RPA+ on HSE06's orbitals gives migration of the Zn interstitial in BN (zinc-blende, q=+2) (remark: this method missed its lab check) a 3D migration barrier of 1.54 eV.
RPA+ on HSE06's orbitals predicts that Fe migration by the interstitial mechanism in SiGe (ordered zinc-blende, charge 0, unpaired electrons: 2) (remark: The search reached its limit of time before it had tried every likely hop, so a lower path is likelier than usual) has a 3D migration barrier of 0.75 eV.
HSE06 predicts that migration of the vanadium interstitial in SnO in P4/nmm, tetragonal (tetragonal, q=+2, unpaired electrons: 3) has a (0 0 1) in-plane migration barrier of 1.30 eV.
r2SCAN predicts that migration of the Mo interstitial in Ga2O3 in C2/m, monoclinic (β-phase, q=+4, unpaired electrons: 2) (remark: r2SCAN's barrier changed by +0.31 eV from the smaller supercell to the larger, so it may not be converged in the cell's size; In r2SCAN a form with the displaced host atom further from the guest, or the host further rearranged, lies up to 0.3 eV below the lowest compact form) has a migration barrier Em in the [0 0 1] direction of 1.30 eV.